Computed values

Crystal  System  Functional  Remark  Result
monoclinic gallium(III) oxide  Ga-vacancy-assisted migration of Ga-site B, path: the lowest for long-range travel along one line, charge -3  DFT (PBEsol)  a rival form or path lies close; not checked against measurements  ΔP_min, lowest principal value of the transition-state elastic dipole tensor less the orientational average of the ground-state one (P > 0 for expansion) -6.0 eV; intermediate principal component of the activation elastic dipole, saddle point minus orientation-averaged ground state (positive if it expands the crystal) 1.0 eV; largest eigenvalue of ΔPij = Pij(saddle) − ⟨Pij(ground state)⟩ averaged over orientations (positive for lattice expansion) 2.2 eV
amorphous HfO2 surface bearing 6.7 OH groups per nm²  reaction C3H7O* + H* → iPrOH at a full inhibitor layer of isopropanol (bound by iPrOH + OH* → C3H7O* + H2O; 5.0 per nm²), 1.19 nm² cell  transition-state theory on r²SCAN+rVV10  this method missed its lab check on layers' densities and losses; one patch of a glass that a learned potential made  250 °C desorption rate constant of the gaseous product, as log10(k/s⁻¹) 8.7